First-principles data

compound, case, theory, configuration coordinate displacement ΔQ for the 0/-1 transition [amu^½ Å], maximum atomic displacement between charge states 0 and -1 [Å]
m-HfO2, "O vacancy paired with a Sc-on-Hf substitution, O site with 4 Hf ligands, mean bond length 2.20 Å, net spin moment 1 μB when the charge is 0 and 0 μB when it is -1, metastable geometry at charge 0", DD-r²SCAN, 2.79, 0.11